[PBEsol] tetragonal ZrTi2Pd5 in I4/mmm: density of states within about 0.4 eV of the Fermi level = 0.719 states/eV per atom, highest zone-centre vibration of the computed cell = 238.9 cm⁻¹, energy relative to the Imm2 order = 12.76 meV/atom
[r2SCAN-L] monoclinic Co2Ni3PtSi6 in Pm: density of states within about 0.4 eV of the Fermi level = 0.279 states/eV per atom
[vdW-DF-C09] trigonal Ta2Mo2S7Te in P3m1, uniaxial [1-100] strain of +1%: density of states within about 0.4 eV of the Fermi level = 0.362 states/eV per atom
[optB88-vdW] monoclinic ZrTaNbReS8 in Cm: density of states within about 0.4 eV of the Fermi level = 0.352 states/eV per atom
[HSE06] monoclinic Sc6Co3AsP2 in C2, pressurized to 2.5 GPa: density of states within about 0.4 eV of the Fermi level = 0.383 states/eV per atom
[mBEEF] orthorhombic Cr3Rh13 in Amm2, pressurized to 16 GPa: density of states within about 0.4 eV of the Fermi level = 0.953 states/eV per atom, spin polarisation near the Fermi level = 11.28 %
[r2SCAN] rhombohedral Hg4SeS in R-3m: density of states within about 0.4 eV of the Fermi level = 0.293 states/eV per atom
[PBEsol] cubic W4PtGaS8 in F-43m (remark: doubtful: the average over energy may be far from the value at the Fermi level itself, and can even change the other way): density of states within about 0.4 eV of the Fermi level = 0.454 states/eV per atom